Calculated properties

At the hybrid DFT (HSE06) level, SrAu3Sn3 (space group Pmmn) shows a DOS within ~0.4 eV of E<sub>F</sub> of 0.291 states/eV per atom.

At the DFT (PBEsol) level, AlNbNi<sub>2</sub> (space group P6<sub>3</sub>/mmc) shows a DOS within ~0.4 eV of E<sub>F</sub> of 0.569 states/eV per atom.

At the N12 level, PtS<sub>5</sub>Sn<sub>3</sub>Te<sub>3</sub> (space group Cm) shows a DOS within ~0.4 eV of E<sub>F</sub> of 0.226 states/eV per atom.

At the hybrid DFT (HSE06) level, silicon incorporated on the bismuth sublattice in Bi<sub>2</sub>FeO<sub>6</sub> (space group P4<sub>2</sub>/mnm) (site fraction 1/8) shows a DOS within ~0.4 eV of E<sub>F</sub> of 0.068 states/eV per atom, an electron spin polarization in an energy window around E<sub>F</sub> of 0.58 %, a net spin magnetisation per cell of 16.29 μ_B and a largest local magnetic moment (spin contribution) of 4.143 μ_B.

At the hybrid DFT (HSE06) level, La<sub>4</sub>PdRh (space group P4/mcc) shows a DOS within ~0.4 eV of E<sub>F</sub> of 0.921 states/eV per atom.

At the DFT (r2SCAN) level, a neutral germanium interstitial in Ge<sub>3</sub>RuSr (space group P6<sub>3</sub>/mmc) (supercell of 30 atoms) (remark: doubtful: the average over energy may be far from the value at the Fermi level itself, and can even change the other way) shows a DOS within ~0.4 eV of E<sub>F</sub> of 0.218 states/eV per atom.

According to hybrid DFT (HSE06), Ag substituting for Cu in CaRhCu4 (space group F-43m) (1 in 16) has a DOS within ~0.4 eV of E<sub>F</sub> of 0.309 states/eV per atom.

According to AM05+U+SOC, lutetium incorporated on the yttrium sublattice (next to 2 As and 4 Se) in AsSe<sub>3</sub>Y<sub>4</sub> (space group Pm-3m) (site fraction 1/16) has a DOS within ~0.4 eV of E<sub>F</sub> of 0.432 states/eV per atom.